{"compound": "Zn7Nb6", "space_group": "R-3m", "method": "r2SCAN meta-GGA", "shear modulus [GPa]": 99, "Young's modulus [GPa]": 247}
{"compound": "NdPdZn", "space_group": "P-62m", "method": "r2SCAN meta-GGA", "remark": "4f moments left out", "magnetic moment [μB/atom]": 0.00}
{"compound": "CdZnSe2", "space_group": "P-4m2", "method": "HSE06 hybrid DFT", "magnetic moment [μB/atom]": 0.00}
{"compound": "Hg7Mg2 (0001)", "space_group": "P-3m1", "method": "r2SCAN meta-GGA", "remark": "on (0001), next to Hg", "energy of H2O's fragments side by side in r2SCAN [eV]": 1.18}